Within PBEsol on HSE06 geometries, Ta on Hf's site next to interstitial H in HfO2 in Pca21 (charge -1, spin 1/2, about C1 symmetry, nucleus: O with 3 Hf at 2.05 to 2.14 Å and 1 Ta at 2.73 Å, 2.73 Å from the atom with the most spin) (remark: the electron may be partly the host's own) is found to have a ¹⁷O A_iso of -9.80 MHz, an axial component of the ¹⁷O hyperfine tensor, (A∥ − A_iso)/2 of -0.83 MHz, a CQ(¹⁷O) of -1.21 MHz and a spin-up minus spin-down electron count in the atom's Voronoi cell of 0.011 electrons.
Within RPBE//r2SCAN+rVV10, the reaction Sr(CF3COO)2* → Sr vacancy + Sr(CF3COO)2(g) at a top Sr atom (originally bonded to 7 F) on (111) SrF2 surface (simulation cell with a 1.29 nm² cross-section parallel to the surface) (remark: not checked against measurements) is found to have a desorption energy of the etching product of 3.46 eV.
The reaction SiH2Cl2(g) → SiHCl2* + H* (dissociative adsorption) at the two atoms of one dimer (bare Si and bare Si) on clean Si(001)-2×1 (2.36 nm² cell) was studied in RPBE//r2SCAN+rVV10 (remark: not checked against measurements), where its precursor-state adsorption energy before reaction (negative = bound) equals 0.27 eV.
Within DFT (r2SCAN), an O atom (bonded to 4 Zn; 3.96 Å from the defect) at interstitial H (charge +1; as a hydroxyl; nearest metals Zn at 2.2 Å, Zn at 2.4 Å, Zn at 2.6 Å, Zn at 2.7 Å and In at 2.8 Å) in non-crystalline In-Zn oxide of metal composition In:Zn = 1:5 (remark: such values missed their lab check; a learned potential made the glass) is found to have a ¹⁷O QCC (C_Q) of -1.55 MHz and a ηQ of 0.88.
Within r2SCAN molecular dynamics, the recoil ejection of AlF from the surface of initially bare α-Al2O3(0001), then modified (O replaced by 2 F: 0.7 per nm²) (kick along the outward normal to the group AlF as a whole, which has 2 Al-O and 1 Al-F bonds to the surface and whose Al lies 1.63 Å below the highest atom, 1.37 nm² cell at 0 K, one trajectory after a recoil of 15.34 eV) is found to have an out-of-plane translational kinetic energy of the AlF group at time 6.76 fs of 13.27 eV, an out-of-plane translational kinetic energy of the AlF group at time 13.87 fs of 9.30 eV, an out-of-plane translational kinetic energy of the AlF group at time 23.78 fs of 4.82 eV, an out-of-plane translational kinetic energy of the AlF group at time 35.99 fs of 2.88 eV, an out-of-plane translational kinetic energy of the AlF group at time 52.59 fs of 1.45 eV and an out-of-plane translational kinetic energy of the AlF group at time 74.12 fs of 1.11 eV.
Within r2SCAN+rVV10//rev-vdW-DF2, the reaction CH3OH* → CH3* + OH* on Mo(321) precovered with 6.3 Br per nm² (1.11 nm² cell) (remark: the same calculation in rev-vdW-DF2 missed its lab check on clean surfaces' barriers; a structure isn't fully relaxed; the layer rearranges into a higher form than its reference, and a lower one may exist; a lower path, on which other bonds change too, may exist; any barrier to entering the layer is left out) is found to have a TS energy vs. gas-phase reactant of -0.06 eV.
boron diffusion along the Σ11 (113)[1-10] symmetric tilt grain boundary in face-centered cubic copper was studied in DFT (PBEsol) (remark: the same calculation in r2SCAN missed its lab check), where its activation energy Q for diffusion parallel to [1-10], incl. any defect formation equals 1.75 eV, its activation energy Q for diffusion parallel to [33-2], incl. any defect formation equals 1.75 eV, its change in diffusion activation energy from bulk to boundary (direction of lowest activation energy) equals 0.77 eV and its Ea,gb(min) − Ea,bulk + ΔE_seg equals -0.46 eV.
An O atom (bonded to 3 Ga; 3.73 Å from the defect) at interstitial H (charge -1; as a hydroxyl; nearest metals Ga at 2.5 Å, Ga at 2.6 Å, In at 2.6 Å, Ga at 2.8 Å and In at 2.8 Å) in amorphous In-Ga oxide (In:Ga = 1:2) was studied in DFT (r2SCAN) (remark: such values missed their lab check; a learned potential made the glass; metals trap two of the electrons, and in HSE06 such forms are almost never as stable as charge +1; includes a lasting rearrangement of the glass), where its ¹⁷O QCC (C_Q) equals 4.77 MHz and its ηQ equals 0.21.
Within DFT (PBEsol), a random distribution of I on the Rh sublattice of rhodium metal in Fm-3m (5.8 for every 100 atomic sites of the perfect crystal) is found to have an rms displacement u_rms of atoms from their lattice sites of 0.08 Å and an ε₁,max over all cells, relative to the perfect crystal at equal volume, ±2 points of 0.2 %.
gaseous HfO(OH) (name: hydroxooxohafnium) was studied in G0W0@ωB97X-D3(BJ)//ωB97X-D3(BJ) (remark: not checked against measurements), where its BE of occupied level 7 (levels counted from the highest, degeneracies grouped) equals 25.9 eV and its BE of occupied level 8 (levels counted from the highest, degeneracies grouped) equals 30.3 eV.
Within r2SCAN on r2SCAN+rVV10 geometries, a surface Pt atom (bonded to 9 Pt, and to Ga of the adsorbate; 0.1 Å above the adsorbate-free surface's top heavy atom; one of 3 alike) beside reacted GaMe3 (split into CH3Ga (on Pt) and 2 × CH3 (on Pt)) on adsorbate-free Pt (111) facet (at a coverage of 0.94/nm²) (remark: other products may be lower) is found to have a Bader atomic charge q(Pt) in the electronic ground state of -0.22 e and an atoms-in-molecules (AIM) charge on Pt with the core vacancy present and its charge counted of -0.13 e.
Within transition-state theory on r2SCAN+rVV10, the etch step (*O)3Si(OCH3) + HF(g) → (*O)3SiF + CH3OH(g) (HF replacing OCH3) on α-SiO2 (cristobalite) (101) functionalized with 4.9 OCH3 groups per nm² (computational cell spanning 1.63 nm² in the surface plane) (remark: this method missed its lab check on barriers) is found to have a log10 reaction rate (s⁻¹ per free site, from gas, 1 Torr, 25 °C) of -9.1, a log10 reaction rate (s⁻¹ per free site, from gas, 1 Torr, 250 °C) of -4.3, a log10 reaction rate (s⁻¹ per free site, from gas, 1 Torr, 600 °C) of -1.7, a common logarithm of the rate coefficient in s⁻¹ for crossing the barrier from the adsorbed state at 25 °C of -7.6, a common logarithm of the rate coefficient in s⁻¹ for crossing the barrier from the adsorbed state at 250 °C of 0.7 and a common logarithm of the rate coefficient in s⁻¹ for crossing the barrier from the adsorbed state at 600 °C of 5.2.